Calculated properties

formula; space group; method; result
SiAs; R-3m; r²SCAN+rVV10 shifted to the HSE06 gap; "real part of the refractive index at 589 nm with the electric field perpendicular to c 3.66; refractive index for 589 nm light polarised parallel to the c-axis 3.48"
C9H9CuNO2S; P-1; r²SCAN+rVV10 shifted to the HSE06 gap; "589 nm refractive index along an indicatrix axis inclined at 56° to a 1.64; index of refraction at 589 nm for light polarized 28° from the c-axis 2.11; 589 nm refractive index along an indicatrix axis inclined at 37° to a 2.57"
GaTiI4; C2/m; r²SCAN+U+rVV10 shifted to the HSE06 gap; "refractive index for 589 nm light polarised parallel to the c-axis 1.33; refractive index n_b at 589 nm 2.09; refractive index n at 589 nm for polarisation normal to (100) 2.50"
YRbSe4; P4/nbm, tetragonal; r²SCAN+rVV10 shifted to the HSE06 gap; "real part of the refractive index at 589 nm with the electric field perpendicular to c 3.07; refractive index for 589 nm light polarised parallel to the c-axis 2.33"
Y2Te3; P-1; r²SCAN shifted to the HSE06 gap+SOC; "refractive index at 589 nm approximately along c* 3.52; 589 nm refractive index along an indicatrix axis inclined at 16° to a 3.65; n(589 nm) at 14° from the b axis 3.67"
K2Y2US6; C2/m; r²SCAN+rVV10 shifted to the HSE06 gap; "refractive index along c* at a wavelength of 589 nm 2.01; 589 nm refractive index along an indicatrix axis inclined at 5° to a 2.19; n(589 nm) at 5° from the b axis 2.19"
SmPSe4; P-1; r²SCAN+rVV10 shifted to the HSE06 gap; "index of refraction at 589 nm for light polarized 14° from the c-axis 2.64; n(589 nm) at 7° from the b axis 2.77; 589 nm refractive index along an indicatrix axis inclined at 16° to a 2.87"
chalcopyrite In0.5Ga0.5P; -; r²SCAN shifted to the HSE06 gap; "real part of the refractive index at 589 nm with the electric field perpendicular to c 3.44; refractive index for 589 nm light polarised parallel to the c-axis 3.43"
C4H12N2O8SeU; C2/m; r²SCAN+rVV10 shifted to the HSE06 gap; "index of refraction at 589 nm for light polarized 28° from the c-axis 1.64; refractive index n_b at 589 nm 1.70; 589 nm refractive index along an indicatrix axis inclined at 34° to a 1.71"
AgY2NaS4; Imma, orthorhombic; r²SCAN shifted to the HSE06 gap; "index of refraction for a-polarized light (589 nm) 2.49; refractive index n_b at 589 nm 2.48; refractive index for 589 nm light polarised parallel to the c-axis 2.48"
ScCuPbSe2S; Cmcm, orthorhombic; r²SCAN shifted to the HSE06 gap+SOC; "index of refraction for a-polarized light (589 nm) 4.13; refractive index n_b at 589 nm 4.02; refractive index for 589 nm light polarised parallel to the c-axis 4.18"
PtAg2Br8; C2/m, monoclinic; r²SCAN+rVV10 shifted to the HSE06 gap; "refractive index n_b at 589 nm 2.35; 589 nm refractive index along an indicatrix axis inclined at 32° to a 2.57; index of refraction at 589 nm for light polarized 55° from the c-axis 4.87"